Within LC-ωPBE-D3(BJ)/SMD//B3LYP-D4, the oxidative attack of aqueous HO2⁻ on the Ge–Si bond of the Ge(SiH3)F2–SiH3 cluster model of SiGe (3 further explicit waters, etchant at 1 mol/L, multistep oxidation) (remark: this method missed its lab check; no saddle was found, so a constrained structure stands in for it) is found to have a first transition-state free energy referenced to the reactants at infinite separation (germanium–oxygen bond formation, 25 °C) of 15.2 kJ mol⁻¹ and a G(TS3, Ge-Si breaking) − ΣG(isolated reactants) at 25 °C of 22.2 kJ mol⁻¹. the aqueous cleavage of the Ta-O bond of TaO(OH)2-OTaO(OH)2 (a cluster model of Ta2O5) by NH3 (3 further explicit waters, etchant at 1 mol/L, a path on which the metal first binds the new group) was studied in r2SCAN-D4/SMD//B3LYP-D4 (remark: this method missed its lab check; includes the metal's uptake of water; the metal may hold too few waters; forms with a further bridge, which can be much lower, were left out), where its Gibbs free energy difference ΔG at 25 °C of transition state 1 (Ta-N formation accompanied by H transfer) with respect to the sum of the isolated reactants equals -37.0 kJ mol⁻¹, its ΔG of the intermediate vs. separated reactants (bond intact, new ligand other than H2O on the metal, 25 °C) equals -73.2 kJ mol⁻¹ and its Gibbs energy at 25 °C of the second transition state, where the tantalum–oxygen bond breaks, referenced to infinitely separated reactants equals -34.9 kJ mol⁻¹. Within ωB97M-V/SMD//B3LYP-D4, F⁻ attack on a Si(OSiH3)F2-OSiH3 cluster representing SiO2 with Si–O bond rupture in aqueous medium (2 further explicit waters, etchant at 1 mol/L, associative path) (remark: this method missed its lab check; no saddle was found, so a constrained structure stands in for it; in ωB97M-V/SMD it lies below a neighboring minimum, so is no barrier from that side) is found to have a first transition-state free energy referenced to the reactants at infinite separation (silicon–fluorine bond formation, 25 °C) of 29.5 kJ mol⁻¹. Within LC-ωPBE-D3(BJ)/SMD//B3LYP-D4, the aqueous cleavage of the Si-O bond of Si(OH)3-OH by water (helped by H2PO4⁻) (3 further explicit waters, etchant at 1 mol/L, associative path) (remark: this method missed its lab check; in ωB97M-V/SMD it lies below a neighboring minimum, so is no barrier from that side) is found to have a Gibbs free energy difference ΔG at 25 °C of transition state 1 (Si-O formation accompanied by H transfer) with respect to the sum of the isolated reactants of 54.2 kJ mol⁻¹. Within ωB97M-V/SMD//B3LYP-D4, the oxidative attack of aqueous HO2⁻ on the Ge–Si bond of the Ge(SiH3)(OH)2–SiH3 cluster model of SiGe (2 further explicit waters, etchant at 1 mol/L, multistep oxidation) (remark: this method missed its lab check) is found to have a first transition-state free energy referenced to the reactants at infinite separation (silicon–oxygen bond formation, 25 °C) of 25.5 kJ mol⁻¹, an IM1 Gibbs energy minus the sum of the isolated reactant Gibbs energies (bond unbroken, T = 25 °C) of -0.6 kJ mol⁻¹, a Gibbs energy at 25 °C of the second transition state, where the germanium–silicon bond breaks, referenced to infinitely separated reactants of 20.9 kJ mol⁻¹, a relative Gibbs free energy of intermediate 2 at 25 °C (bond broken and not replaced, separated reactants = 0) of -16.8 kJ mol⁻¹ and a Gibbs free energy of TS3 relative to separated reactants, Ge-O bond formation with O-O cleavage, at 25 °C of 27.5 kJ mol⁻¹. Within ωB97M-V/C-PCM//B3LYP-D4, the aqueous reaction Y(OH)2(H2O)-OSi(OH)3 + F⁻ (Y–O cleavage, Y silicate cluster model) (3 further explicit waters, etchant at 1 mol/L, a path on which the metal first binds the new group) (remark: this method missed its lab check; includes the metal's uptake of water; the metal may hold too few waters; forms with a further bridge, which can be much lower, were left out) is found to have a first transition-state free energy referenced to the reactants at infinite separation (yttrium–fluorine bond formation, 25 °C) of -64.1 kJ mol⁻¹, a ΔG of the intermediate vs. separated reactants (bond intact, new ligand other than H2O on the metal, 25 °C) of -107.6 kJ mol⁻¹, a Gibbs energy at 25 °C of the second transition state, where the yttrium–oxygen bond breaks, referenced to infinitely separated reactants of -69.5 kJ mol⁻¹ and a Gibbs free energy change from the separated reactants to the product complex at 25 °C of -97.4 kJ mol⁻¹. the aqueous cleavage of the Si-Ge bond of Si(GeH3)(OH)F-GeH3 (a cluster model of SiGe) by F⁻ (3 further explicit waters, etchant at 1 mol/L, associative path) was studied in ωB97M-V/C-PCM//B3LYP-D4 (remark: this method missed its lab check; in ωB97M-V/SMD it lies below a neighboring minimum, so is no barrier from that side), where its first transition-state free energy referenced to the reactants at infinite separation (silicon–fluorine bond formation, 25 °C) equals 14.3 kJ mol⁻¹. the aqueous cleavage of the Ge-Ge bond of GeH(OH)2-GeH3 (a cluster model of germanium) by HF with H3O⁺ (3 further explicit waters, etchant at 1 mol/L, its parts already together, associative path) was studied in PBE0-D3(BJ)/SMD//B3LYP-D4 (remark: this method missed its lab check; in ωB97M-V/SMD it lies below a neighboring minimum, so is no barrier from that side), where its relative Gibbs free energy of TS1 (Ge-F bond forming and 2 H transfers, 25 °C, separated reactants set to zero) equals 64.8 kJ mol⁻¹. Within ωB97M-V/C-PCM//B3LYP-D4, Si-Si bond cleavage by aqueous OH⁻ in the Si(OSiH3)(SiH3)2-SiH3 cluster model of silicon beneath its native oxide (3 further explicit waters, etchant at 1 mol/L, associative path) (remark: this method missed its lab check) is found to have a Gibbs free energy difference ΔG at 25 °C of transition state 1 (Si-O formation accompanied by H transfer) with respect to the sum of the isolated reactants of 30.7 kJ mol⁻¹ and a ΔG(TS2, Si–Si cleavage) vs. separated reactants at 25 °C of 13.7 kJ mol⁻¹. the Si–Si cleavage step in silicon wet etching by aqueous HF2⁻ with NH4⁺ (cluster model SiH2(OH)-SiH3) (3 further explicit waters, etchant at 1 mol/L, its parts already together, associative path) was studied in LC-ωPBE-D3(BJ)/SMD//B3LYP-D4 (remark: this method missed its lab check; no saddle was found, so a constrained structure stands in for it), where its relative Gibbs free energy of TS1 (Si-F bond forming and 2 H transfers, 25 °C, separated reactants set to zero) equals 70.0 kJ mol⁻¹. Within PBE0-D3(BJ)/SMD//B3LYP-D4, Si-C bond oxidation by H2O2(aq) (low-k organosilicate, cluster model Si(OSiH3)2(OH)-CH3) (3 further explicit waters, etchant at 1 mol/L, multistep oxidation) (remark: this method missed its lab check; in ωB97M-V/SMD it lies below a neighboring minimum, so is no barrier from that side) is found to have a relative Gibbs free energy of TS1 (Si-O bond forming and 2 H transfers, 25 °C, separated reactants set to zero) of 94.5 kJ mol⁻¹. Within ωB97M-V/SMD//B3LYP-D4, the aqueous oxidation of the Si-Si bond of Si(SiH3)(OH)2-SiH3 (a cluster model of silicon) by H2O2 (4 further explicit waters, etchant at 1 mol/L, multistep oxidation) (remark: this method missed its lab check; in ωB97M-V/SMD it lies below a neighboring minimum, so is no barrier from that side) is found to have a Gibbs free energy difference ΔG at 25 °C of transition state 1 (Si-O formation accompanied by H transfer) with respect to the sum of the isolated reactants of 66.7 kJ mol⁻¹.